DFT results

GaNb₃O₉ (#26), (210) face, top layer 2 O, then O
functional: r²SCAN
height of occupied surface states above the valence-band maximum (VBM): 0.47 eV
isotropic surface stress f (tensile positive): 1.6 N/m

NaW₂O₅(AsO₄) (#19), Hᵢ, optimal growth conditions for forming the defect
functional: r²SCAN with HSE06 band edges
remark: further charges may be stable
defect formation energy of the +1 charge state for E_F at the valence band edge: -2.32 eV

antiperovskite Ca₃BiN, (110) face, top layer half a layer of Ca, then CaBiN, from the bulk band edges
functional: HSE
electron affinity (EA): 0.92 eV

AgInTeSe (#24), neutral V_Ag, Ag-rich growth conditions
functional: r²SCAN+rVV10
E_f (unrelaxed): 0.88 eV

CdPdF₆ (#148), Pd_Cd
functional: r²SCAN with HSE06 band edges
remark: further charges may be stable
(2+/+) double donor level above the valence band: 0.80 eV
(2+/+) double donor level below the conduction band: 3.28 eV
(+/0) donor level above the valence band: 1.64 eV
donor ionization energy (+/0): 2.45 eV

hexagonal lithium phosphide, S_P
functional: r²SCAN with HSE06 band edges
(+/0) donor level above the valence band: 1.27 eV
donor ionization energy (+/0): 0.04 eV

MnInGaF₆ (#149), (2-1-14) face, top layer 2 F (out of MnInGaF₄), then F, MnInGaF₂ (out of MnInGaF₄) and F
functional: r²SCAN+U
isotropic surface stress f (tensile positive): 0.3 N/m

wurtz-kesterite Ag₂ZnSiS₄
functional: r²SCAN
mean atomic volume: 20.9 A^3/atom

Ag₂CuPS₄ (#82), (001) face, top layer Ag (out of AgCu), then 2 S, from the bulk band edges
functional: HSE
electron affinity (EA): 3.19 eV

C₁₄H₁₀N₆S₄Zn (#18), P_N, 4c position, (x, y, z) = (0.05, 0.88, 0.98), μ_i fixed by equilibrium with the crystal's decomposition products
functional: r²SCAN+rVV10 with HSE06 band edges
defect formation energy of the +2 charge state for E_F at the valence band edge: 2.19 eV
defect formation energy of the +1 charge state for E_F at the valence band edge: 2.20 eV
defect formation energy of the 0 charge state for E_F at the valence band edge: 3.49 eV

CrGe (chromium monogermanide) (#198), (100) face, top layer Cr, then Ge
functional: r²SCAN
magnetization integrated within the sphere around each topmost Cr atom: 3.31 μ_B

Ba₂CaV₂O₈ (#166), (01-12) face, top layer O, then Ba
functional: r²SCAN
outward relaxation of surface O atoms relative to the slab center: -0.01 angstrom

K₂AgSb (#63), Sn_Sb, optimal growth conditions for forming the defect
functional: r²SCAN+rVV10 with HSE06 band edges
defect formation energy E^f for a mid-gap Fermi level: 0.62 eV

Sr3V1.5Ti0.5O7 (I4/mmm), random alloy
functional: r²SCAN+U
E_f: -3.10 eV atom⁻¹

MnFe₄B₂P (#140), (101) face, top layer half a layer of P, then Fe
functional: r²SCAN
outward relaxation of surface P atoms relative to the slab center: 0.01 angstrom

Cs₂AgCl₃ (#62), (100) face, top layer Cs, then Cl, from the bulk band edges
functional: HSE
E_vac − E_VBM: 5.70 eV